Computed values

CuInSi2O6 (space group R32) was studied in HSE06 hybrid DFT, where its lowest ω_opt(Γ) (< 0 if imaginary) equals -42.80 cm⁻¹.

Within DFT (PBEsol), RhPt₂Cu (space group Pmmm) is found to have a lowest ω_opt(Γ) (< 0 if imaginary) of 88.92 cm⁻¹.

Within PET-OMat-S+D3(BJ) (machine-learned potential), Bi4SOSe2Cl4 (space group Cm) (remark: doubtful: it relaxed to a cell whose proportions differ from the given one's by over 8%) is found to have a lowest ω_opt(Γ) (< 0 if imaginary) of 16.35 cm⁻¹.

Within PET-OMat-S (machine-learned potential), Ba₃PtAu₂Sb₃ (space group R32) (on the lattice of Ba3PtAu2As3) is found to have a lowest ω_opt(Γ) (< 0 if imaginary) of 34.47 cm⁻¹.